| compound | symmetry | system | method | remark | substitution energy [eV] |
|---|---|---|---|---|---|
| D03 AlFe3 | - | Be substitutional on Fe (next to 4 Al and 4 Fe), 1/24 substitution | DFT (PBEsol) | - | 0.1 |
| PtSnHfS6 | - | Sb substitutional on Pt in a sheet, 1/4 substitution | N12 | doubtful: it includes the strain energy of another functional's geometry | 0.6 |
| ReInBa2O6 | Fm-3m, cubic | Cd substitutional on In, 1/4 substitution | DFT (r2SCAN) | doubtful: it includes the strain energy of another functional's geometry | 0.8 |
| Sc9ZrAl2 | P4/mmm | In substituting for Al, 1 in 4 | DFT (LDA) | doubtful: it includes the strain energy of another functional's geometry | -0.3 |
| In3ZnAsSe4 | P1, triclinic | Hf substitutional on In (site 2 of 3), 1/12 substitution | DFT (r2SCAN) | - | -0.1 |
| SnTa3 | Pm-3n, cubic | Mn substitutional on Sn, 1/8 substitution | DFT (LDA) | doubtful: it includes the strain energy of another functional's geometry | 0.5 |
| Sn2InBr5 | Fmmm, orthorhombic | Pb substitutional on In, 1/4 substitution | PET-OMat-S (machine-learned potential) | - | 0.6 |
| Ga2IrBa | P6_3/mmc, hexagonal | Pb substitutional on Ga, 1/16 substitution | vdW-DF3-opt2 | - | 0.7 |
| orthorhombic Al6Mn | - | Ge substitutional on Mn, 1/6 substitution | hybrid DFT (HSE06) | - | 1.4 |
| CdCu2SiSe4 | Pmn2_1, orthorhombic | Sn substitutional on Si, 1/4 substitution | DFT (LDA) | doubtful: it includes the strain energy of another functional's geometry | 0.5 |
| InPt4La2Si3 | C222, orthorhombic | Ge substitutional on Si (4-fold site), 1/9 substitution | TM | doubtful: it includes the strain energy of another functional's geometry | 0.0 |
| Al5Cu3Ir2 | C2/m, monoclinic | Ag substitutional on Cu (10-fold site), 1/12 substitution | hybrid DFT (HSE06) | - | 0.5 |
| GaScCa | P4/nmm, tetragonal | Al substitutional on Ga, 1/8 substitution | hybrid DFT (HSE06) | doubtful: it includes the strain energy of another functional's geometry | 0.7 |
| Al5Zn2Sr | Immm, orthorhombic | Tl substitutional on Al (7-fold site), 1/20 substitution | r2SCAN+D4+SOC | doubtful: it includes the strain energy of another functional's geometry | 0.6 |
| CsLiHgTe2 | I-4m2 | Au substituting for Hg, 1 in 5 | hybrid DFT (HSE06) | doubtful: it includes the strain energy of another functional's geometry | 1.1 |
| Mo2SSe2Te | - | O substitutional on S in a sheet, 1/6 substitution | DFT (r2SCAN) | - | -1.1 |